First-principles data

PBE0-D3(BJ) predicts that gaseous Si(SH)4 has a d(Si-S), centre to ligand of 2.127 angstrom, a partial charge on the central Si from IAO population analysis of 0.80 e and a q(Si) of the central atom from Bader analysis of 2.69 e.
ωB97X-D3(BJ) predicts that the transition state for CH3CH2SH + cyclo[OSiH2OSiH2OSiH2OSiH2] → CH3CH2SSiH2OSiH2OSiH2OSiH2OH in the gas phase (singlet path; second reactant: a molecular model of a siloxane ring of four Si; surface modeled: silica) has an incipient Si–S bond distance of 2.42 angstrom and a Mayer bond order of the forming Si-S bond of 0.72.